{"formula": "tetragonal NdPt2Si2", "sg": "P4/nmm", "xc": "r²SCAN", "formation energy per atom [eV/atom]": -1.19}
{"formula": "tetragonal calcium magnesium silicide", "sg": "I4/mmm", "xc": "r²SCAN", "formation energy per atom [eV/atom]": -0.34}
{"formula": "trigonal HfCu2P2", "sg": "P-3m1", "xc": "r²SCAN", "formation energy per atom [eV/atom]": -0.72}
{"formula": "monoclinic ZnIr2Se4", "sg": "C2/m", "xc": "r²SCAN", "formation energy per atom [eV/atom]": -0.37}
{"formula": "LuGeSbO6", "sg": "P312", "xc": "r²SCAN", "formation energy per atom [eV/atom]": -2.35}
{"formula": "tetragonal La2Al4H", "sg": "P-4m2", "xc": "r²SCAN", "formation energy per atom [eV/atom]": -0.51}
{"formula": "La2Ir2Al", "sg": "Cmce", "xc": "r²SCAN", "formation energy per atom [eV/atom]": -0.85}
{"formula": "orthorhombic MgPdSn", "sg": "Pnma", "xc": "r²SCAN", "formation energy per atom [eV/atom]": -0.52}
{"formula": "tetragonal HfV2", "sg": "I41/amd", "xc": "r²SCAN", "formation energy per atom [eV/atom]": 0.03}
{"formula": "tetragonal BiZnO2Cl", "sg": "P4/nmm", "xc": "r2SCAN+D4", "formation energy per atom [eV/atom]": -1.17}
{"formula": "monoclinic BiIrTe", "sg": "P21/c", "xc": "r2SCAN+rVV10", "formation energy per atom [eV/atom]": -0.28}
{"formula": "tetragonal LiSrSF", "sg": "P4/nmm", "xc": "r²SCAN", "formation energy per atom [eV/atom]": -2.78}
{"formula": "monoclinic Tl8Si3Te4Se6", "sg": "C2", "xc": "r2SCAN+rVV10", "formation energy per atom [eV/atom]": -0.40}
{"formula": "Sr2Pb2Ti3O10", "sg": "Fmm2", "xc": "r2SCAN+rVV10", "formation energy per atom [eV/atom]": -2.96}
{"formula": "orthorhombic Eu2Ir2GaC", "sg": "Immm", "xc": "r²SCAN", "formation energy per atom [eV/atom]": -0.63}
{"formula": "Ti5Ta2C2N6", "sg": "P-1", "xc": "r²SCAN", "formation energy per atom [eV/atom]": -1.50}
{"formula": "orthorhombic NaLiAgTaS4", "sg": "I222", "xc": "r2SCAN+rVV10", "formation energy per atom [eV/atom]": -1.04}
{"formula": "rutile-type silicon dioxide", "xc": "r²SCAN", "formation energy per atom [eV/atom]": -2.88, "observed": "formation enthalpy -874.4 kJ/mol (stishovite, 298 K)"}
{"formula": "PbHg3Si2F18", "sg": "P-3", "xc": "HSE06+D3", "formation energy per atom [eV/atom]": -2.35}
{"formula": "monoclinic LaRhGe", "sg": "P21/c", "xc": "r²SCAN", "formation energy per atom [eV/atom]": -0.98}
{"formula": "KErBr4", "sg": "P2/c", "xc": "r²SCAN", "formation energy per atom [eV/atom]": -2.09}
{"formula": "hexagonal Rb2PtH6", "sg": "P63mc", "xc": "r²SCAN", "formation energy per atom [eV/atom]": -0.45}
{"formula": "β-MoB", "sg": "Cmcm", "xc": "r²SCAN", "formation energy per atom [eV/atom]": -0.51, "observed": "MoB (phase not stated): formation enthalpy -21 kcal/mol, or -0.455 eV/atom (298 K)"}
{"formula": "Hg2GeO4", "sg": "Fddd", "xc": "r²SCAN", "formation energy per atom [eV/atom]": -1.01}